Computed values

At the r2SCAN level, a (101)-oriented monoclinic ZrWN2 surface (C2/m, No. 12) shows a surface formation energy of 2.08 J/m^2. At the r2SCAN level, tetragonal FeOsO4 (P-42_1m, No. 113) shows a highest magnetic moment on any atom of 3.72 μ_B, a J_s of 0.00 T and an energy of the lowest non-ferromagnetic order relative to the ferromagnetic state of -83 meV per magnetic atom. At the r2SCAN level, orthorhombic Sc3Se4 (Cmmm, No. 65) shows a V/N of 22.8 Å3/atom. According to r2SCAN+rVV10, the (111) surface of BNO4 (P21/c) (remark: perhaps lowered by a distortion) has a surface formation energy of 0.36 J/m^2.